Computed values

compound & space group & functional & volume per atom [Å^3/atom] \\
\hline
orthorhombic SrSn$_{2}$ICl$_{5}$ & #40 & r²SCAN+rVV10 & 28.2 \\
TcMnBe2 & P4/nmm & DFT (PBE) & 10.7 \\